Computed values

When hexagonal LuAuSi (0001) (space group P-6m2) (outermost layer a half-occupied layer of Lu, subsurface Au) is calculated with r2SCAN meta-GGA, the outward relaxation of surface Lu atoms relative to the slab center is -0.25 angstrom.